DFT results

With rVV10, we obtain for a nitrogen-for-oxygen substitution (N_O) (site 2 of 3) in monoclinic GeS2O8 in #12 (substituted fraction x = 1/24) a ΔE_sub of 5.0 eV.
Calculations on tetragonal LaBi3 in #139 with r²SCAN yield a unit-cell edge length a of 4.722 angstrom, a c of 11.40 angstrom, a ρ of 10.01 g/cm3, a ⟨d_NN⟩ of 3.339 angstrom and a shortest interatomic distance of 3.339 angstrom.
Calculations on a nickel-for-copper substitution (Ni_Cu) in monoclinic La8CoCu2 in #12 (substituted fraction x = 1/6) with BEEF-vdW (remark: doubtful: it includes the strain energy of another functional's geometry) yield a ΔE_sub of -0.4 eV.
Calculations on tetragonal NiTaO4 (110) in #109 (thickness t = 11.6 Å) with HISS yield a largest on-site spin moment of 1.065 μ_B.
With PBEsol, we obtain for NbWSi2C4 in P3m1 an E_f of 0.1 eV atom⁻¹.
With r2SCAN+D3(BJ), we obtain for a neutral Cu interstitial in La3SO3 in R-3 (28-atom cell) (remark: doubtful: the run may have ended in a false, metastable or unconverged electronic or spin state) a net spin magnetic moment per cell of 0.125 μ_B and a largest on-site spin moment of 0.028 μ_B.
Calculations on a neutral lanthanum vacancy defect (Vac_La) in tetragonal LaY5Al4 in #123 (40-site supercell) with r²SCAN yield a mean outward NN displacement Δr around the defect of -0.111 angstrom and a largest displacement magnitude among host-lattice atoms of 0.747 angstrom.
Calculations on orthorhombic Nb2WTiO8 (100) in #65 (thickness t = 6.8 Å) with PBEsol+DMFT yield a maximum dynamically screened moment of a d shell in the paramagnetic state of 0.129 μ_B, a maximum equal-time d-shell moment of 1.452 μ_B and a m*/m_band of 1.080.
With HSE06, we obtain for a gold-for-palladium substitution (Au_Pd) in cubic TiPdNi4 in #216 (substituted fraction x = 1/4) a ΔE_sub of 0.1 eV.
With PBEsol, we obtain for rhombohedral NaHoS2 (10-10) in #166 (thickness t = 4.5 Å) (remark: not the ground state) a ⟨d_NN⟩ of 2.613 angstrom, an extent of the slab's atomic coordinates along the surface normal of 5.776 angstrom and a shortest interatomic distance of 2.541 angstrom.
With SCAN, we obtain for tetragonal NbAu4Ag in #123 a DOS within ~0.4 eV of E_F of 0.462 states/eV per atom.
With HSE06, we obtain for a neutral calcium vacancy defect (Vac_Ca) in tetragonal Sr3CaZn2 in #123 (24-site supercell) a DOS within ~0.4 eV of E_F of 0.731 states/eV per atom.
Calculations on a sheet of Zr2SSeTe2 in Pm (4 layers) with rVV10 yield a DOS within ~0.2 eV of E_F of 0.208 states/eV per atom.
With TM, we obtain for orthorhombic RbSb (001) in #19 (thickness t = 12.7 Å) an ionization potential of 2.2 eV.
With PBEsol, we obtain for a neutral copper vacancy defect (Vac_Cu) in trigonal CaScCu2Ga2 in #164 (36-atom simulation cell, with respect to the elemental phases) a ΔE_f of 1.4 eV.
With r²SCAN, we obtain for a gallium-for-mercury substitution (Ga_Hg) in trigonal CsRbCdHgSb2 in #156 (substituted fraction x = 1/4) (remark: doubtful: the moment doesn't fit the electron count, so bands are partly filled on this k-mesh) a net spin magnetic moment per cell of 0.778 μ_B and a largest on-site spin moment of 0.144 μ_B.
With r²SCAN, we obtain for tetragonal V5Cr4Ni (110) in #123 (thickness t = 4.1 Å) a computed band gap of 0.0 eV.
With r2SCAN+rVV10, we obtain for a neutral iron vacancy defect (Vac_Fe) (next to 6 Fe and 8 Ti) in tetragonal Ti4Fe5Al in #123 (40-atom simulation cell, with respect to the elemental phases) (remark: doubtful: it includes the strain energy of another functional's geometry) a ΔE_f of 2.2 eV.
With LDA, we obtain for cubic TaFe in #221 a DOS within ~0.4 eV of E_F of 0.892 states/eV per atom, a spin polarization near the Fermi level of 50.09 % and a largest on-site spin moment of 1.014 μ_B.
With r2SCAN+SOC, we obtain for Heusler YAu2In (110) (thickness t = 9.7 Å) a specific surface energy of 1.0 J/m^2.
With r²SCAN, we obtain for Fe5Al6 in C2/m (remark: doubtful: it relaxed to a cell whose proportions differ from the given one's by over 8%) a DOS within ~0.4 eV of E_F of 0.467 states/eV per atom, a spin polarization near the Fermi level of -29.15 % and a largest on-site spin moment of 2.389 μ_B.
Calculations on tetragonal Sc5Ru4In (101) in #123 (thickness t = 12.6 Å) with vdW-DF2 (remark: doubtful: it includes the strain energy of another functional's geometry) yield a specific surface energy of 1.7 J/m^2.
Calculations on tetragonal Ta2MoMn (110) in #123 (thickness t = 8.8 Å) with HSE06 yield a computed band gap of 0.0 eV.
Calculations on monoclinic HfTa2TiSe8 in #8 with r2SCAN+SOC yield a DOS within ~0.4 eV of E_F of 0.395 states/eV per atom.